Computed values

DFT-PBEsol predicts that monoclinic Sc6Bi3TeSe2 in C2/m has an average volume per atom of 24 Å³/atom. DFT-r2SCAN gives TiCo5 in Cmmm (remark: doubtful) a min. optical phonon freq. at Γ (imag. as negative) of 154.3 cm⁻¹. evGW0@r2SCAN gives triclinic ordered BaTeSe0.5S0.5 in P1 a calculated min. direct gap of 2.269 eV. DFT-r2SCAN predicts that BaMgAg2Si in I-4m2 (remark: without LO-TO splitting) has a highest Γ-point phonon frequency of 225 cm⁻¹. HSEsol gives monoclinic ordered Mg0.6Cd0.4 in C2/m a calculated bandgap of 0.0 eV. DFT-r2SCAN gives orthorhombic ordered BaHf0.5Ti0.5RhP2 in C222 a formation energy from the elements of -1.2 eV atom⁻¹. DFT (LDA) predicts that tetragonal ordered VMo0.5W0.5O5 in P-4 (remark: not the ground state) has a largest atomic spin magnetic moment of 0.730 μB. MACE-MPA-0 (machine-learned potential) predicts that tetragonal Zr2TiAuN in P4/mmm (remark: without LO-TO splitting) has a highest Γ-point phonon frequency of 387 cm⁻¹.